Computed values

With r2SCAN, we obtain for BiZr₂ (Cmcm) a magnetic polarization J of 0.087 T and a spin polarization at EF of -5 %.
Calculations on Rb2EuGaSi4O12 (C2/c) with r2SCAN yield a magnetic polarization J of 0.23 T.
Calculations on C₁₈H₂₀CuN₄O₆ (P1̄) with r²SCAN+rVV10 yield a magnetic polarization J of 0.026 T.
Calculations on Ce₂Cl₈Na₃ (C2/m) with r²SCAN+U yield a magnetic polarization J of 0.094 T and a spin polarization at EF of 100 %.
Calculations on CoCr₄NiS₈ (F4̄3m) with r2SCAN yield a magnetic polarization J of 0.34 T.
Calculations on Ca2FeTa2O8 (C2/c) with r²SCAN+U yield a magnetic polarization J of 0.29 T.
With r2SCAN, we obtain for NpO₆PbZr (P3̄1c) a magnetic polarization J of 0.082 T.
With r2SCAN, we obtain for Cl₆LiSc₂ (R3) a magnetic polarization J of 0.056 T.
Calculations on ZnMn5S8 (F-43m) with r2SCAN yield a magnetic polarization J of 0.49 T and a spin polarization at EF of 100 %.
Calculations on Ru₅V₆W (Cmmm) with r2SCAN yield a magnetic polarization J of 0.21 T and a spin polarization at EF of 66 %.
With r²SCAN+rVV10, we obtain for Br₆NaPuTl (P3̄1c) a magnetic polarization J of 0.15 T.
With r2SCAN, we obtain for CoPt₃ (P6̄m2) a magnetic polarization J of 0.65 T and a spin polarization at EF of -52 %. Measurements on CoPt3 (Pm-3m) find a saturation magnetisation of 0.377 T.
Calculations on Li5VO(PO4)2 (Ibam) with r²SCAN+U yield a magnetic polarization J of 0.14 T.
Calculations on K₂Se₆U₂V (C2/m) with r²SCAN+rVV10 yield a magnetic polarization J of 0.25 T.
Calculations on Co₃LaZn₂ (P6/mmm) with r2SCAN yield a magnetic polarization J of 0.52 T and a spin polarization at EF of 3 %.
Calculations on MoNi₈ (I4/mmm) with r2SCAN yield a magnetic polarization J of 0.21 T and a spin polarization at EF of -53 %.
With r2SCAN, we obtain for CeYO2Se (Cm) a magnetic polarization J of 0.12 T.
Calculations on Cu₃N₂O₁₄Pb₂Se₂ (Cmc2₁) with r²SCAN+U+rVV10 yield a magnetic polarization J of 0.10 T.
With r2SCAN, we obtain for Fe₄VY (F4̄3m) a magnetic polarization J of 0.80 T and a spin polarization at EF of -54 %.
Calculations on HfSc₅Zn₆ (Cmmm) with r2SCAN yield a magnetic polarization J of 0.063 T and a spin polarization at EF of 1 %.
Calculations on PdCr2Ta4Se12 (C2/m) with r²SCAN+rVV10 yield a magnetic polarization J of 0.17 T and a spin polarization at EF of -77 %.
Calculations on Al₈Fe₄Np (I4/mmm) with r2SCAN yield a magnetic polarization J of 0.22 T and a spin polarization at EF of -1 %.
With r2SCAN, we obtain for F₆Fr₂GdRb (Fm3̄m) a magnetic polarization J of 0.35 T.
Calculations on FeTa₃ (P2₁/m) with r2SCAN yield a magnetic polarization J of 0.045 T and a spin polarization at EF of 3 %.